At the r²SCAN level, a neutral Zn vacancy in Cd3ZnS2Te2 (P3m1) (32-atom cell) (remark: doubtful: the result may have an error that comes from the set-up or the analysis) shows an avg. 1NN radial relaxation around the defect (+ outward, − inward) of -0.086 Å.

According to r²SCAN, the neutral $\mathrm{Nb_{Ta}}$ defect (site 1 of 2) in hexagonal Ta$_2$NbV$_3$N$_6$ (#174) (36-atom supercell, referenced to the pure elements) has a formation energy E$_f$ of 0.11 eV.

According to r²SCAN, La2FeRhGe4 (Pm) has a lattice parameter a of 4.262 Å, a lattice constant b of 4.178 Å, a cell parameter along the c axis of 9.210 Å, a theoretical density of 7.567 g/cm3, an average nearest-neighbor distance of 2.623 Å and an average distance from Fe to its 4 nearest neighbors of 2.401 Å.

At the PBEsol level, monoclinic Hf$_2$CoNi$_6$ (#12) shows a magnetic moment per atom of 0.05 μ_B/atom.